cubic Sr2ScRuO6 (space group Fm-3m) was studied in DFT-HSE06, where its computed minimum vertical gap between the valence and conduction bands equals 2.18 eV.

Within DFT-r2SCAN, NbPd3 (space group P63/mmc) is found to have a position of the reflectivity dip of 480 nm and a reflectivity at the bottom of the spectral dip of 60 %.

monoclinic Sr2MgReO6 (space group C2/m) was studied in DFT-r2SCAN, where its CIELAB lightness L* equals 44, its CIELAB a* equals 0.00, its b* value equals -9 and its chroma C* equals 9.

AgZnAl2 (space group C2/m) was studied in DFT-r2SCAN, where its Bader volume averaged over Ag sites equals 21.0 Å³, its Bader volume averaged over Zn sites equals 16.8 Å³ and its Bader volume averaged over Al sites equals 13.0 Å³.

Within DFT-HSE06, orthorhombic LiCuMnO4 (space group Imma) is found to have a maximum absolute site-projected moment within Mn spheres of 2.68 μ_B, a maximum absolute site-projected moment within Cu spheres of 1.07 μ_B and a maximum absolute site-projected moment within O spheres of 0.31 μ_B.

Rb2CuTaSe4 (space group Fddd) was studied in DFT-HSE06, where its computed VBM–CBM gap equals 2.92 eV.

Within DFT-r2SCAN, monoclinic Zn2MoO4(TeO3) (space group P2_1) is found to have an elastic constant C11 of 123 GPa, an elastic constant C12 of 39.5 GPa, an elastic constant C13 of 47.9 GPa, an elastic constant C22 of 57.0 GPa, an elastic constant C23 of 32.9 GPa and an elastic constant C33 of 92.4 GPa.

monoclinic TlMnInCl4 (space group P2_1/m) was studied in r2SCAN+U+rVV10, where its Bader volume averaged over Tl sites equals 30.6 Å³, its Bader volume averaged over Mn sites equals 13.3 Å³, its Bader volume averaged over In sites equals 30.6 Å³ and its Bader volume averaged over Cl sites equals 31.5 Å³.